DFT results

With r²SCAN, we obtain for GaIr₂Y₅ (I4/mcm) a states at the Fermi level per eV per atom of its element (Y 4d) of 0.91, a states at the Fermi level per eV per atom of its element (Ir 5d) of 0.33, a states at the Fermi level per eV per atom of its element (Ga 4s) of 0.015 and a states at the Fermi level per eV per atom of its element (Ga 4p) of 0.69.
With r²SCAN, we obtain for MgO₉Zr₄ (C2/m) a bulk over shear modulus of 2.27, a longitudinal sound speed of 7.11 km/s, a transverse sound speed of 3.74 km/s, a mean sound speed of 4.19 km/s, a Debye temperature of 548 K and a minimum lattice thermal conductivity of 1.6 W/(m K).
Calculations on C₁₇H₁₂O₃S (P2₁) with r²SCAN+rVV10 yield an electron density of states mass of 8.4 m_e, an effective density of conduction states at 300 K of 6.1e+20 per cm³, a distance to the next conduction band of 0.00 eV, a hole mass of 17 m_e, a hole density of states mass of 10 m_e and an effective density of valence states at 300 K of 8.1e+20 per cm³.
With r²SCAN, we obtain for O₆PSrV (P2₁/c) a hole mass (at 39° from c) of 2.9 m_e, a hole mass (at 39° from the normal to the bc plane) of 6.5 m_e and a hole mass (along b) of 8.9 m_e.
With r²SCAN+U, we obtain for CrVMo2O6 (R3) a mean Bader basin volume (Cr) of 7.8 Å³, a mean Bader basin volume (V) of 8.0 Å³, a mean Bader basin volume (Mo) of 12.2 Å³ and a mean Bader basin volume (O) of 11.6 Å³.
Calculations on ClIRa (Pnma) with r²SCAN+rVV10 yield a calculated least direct gap with spin-orbit coupling of 4.07 eV.
Calculations on Ag₃La₂Pd₂ (C2/m) with r²SCAN yield a unscreened plasma energy of free electrons of 3.66 eV, a least unscreened plasma energy over polarisations of 2.78 eV, a lowest plasmon of 9.61 eV, a plasmonic quality −ε1/ε2 at 633 nm of 0.11, a sunlight absorbed by an opaque piece of 45 % and a daylight through a 10 nm film of 36 %.
Calculations on MnSc₂Si (Amm2) with r²SCAN yield an elastic constant (C11) of 167 GPa, an elastic constant (C12) of 78.4 GPa, an elastic constant (C13) of 42.0 GPa, an elastic constant (C22) of 71.8 GPa, an elastic constant (C23) of 50.1 GPa and an elastic constant (C33) of 170 GPa.
With r²SCAN, we obtain for AgNdSn (P6₃mc) (remark: 4f levels left out) a calculated band gap of 0.00 eV.
Calculations on As₂NdNi₂ (I4/mmm) with r²SCAN yield a shear modulus of 56.2 GPa, a Young's modulus of 145 GPa, a Poisson ratio of 0.29, a density of 8.21 g/cm³, a hydrostatic bulk modulus of 115 GPa and a universal anisotropy index of 0.45.
Calculations on LiNp₃O₁₂Tl₂ (R3̄m) with HSE yield a calculated band gap of 2.60 eV.
With r²SCAN, we obtain for RhRuTe₄ (P2₁/c) a calculated band gap with spin-orbit coupling of 0.00 eV.
With r²SCAN, we obtain for C₄FeYb₂ (Ibam) a states at the Fermi level per eV per atom of its element (Yb 5d) of 0.21, a states at the Fermi level per eV per atom of its element (Yb 4f) of 1.76, a states at the Fermi level per eV per atom of its element (Fe 3d) of 0.58 and a states at the Fermi level per eV per atom of its element (C 2p) of 0.15.
Calculations on AlGa₂Pd₆ (P4₂/mnm) with r²SCAN yield a plasma frequency of 5.10 eV, a rms Fermi velocity of 6.64 ×10⁵ m/s, a resistivity times mean free path of 14.1 ×10⁻¹⁶ Ω m², a lowest plasma frequency of 4.70 eV, a highest plasma frequency of 5.29 eV and a resistivity times mean free path along best axis of 13.5 ×10⁻¹⁶ Ω m².
With r²SCAN, we obtain for MoO₄Ra (I4₁/a) an electron mass (in the ab plane) of 1.7 m_e and an electron mass (along c) of 9.3 m_e.
Calculations on AgCaSn₂ (Cmcm) with r²SCAN yield a mean interband ε2 from 800 to 2500 nm of 17.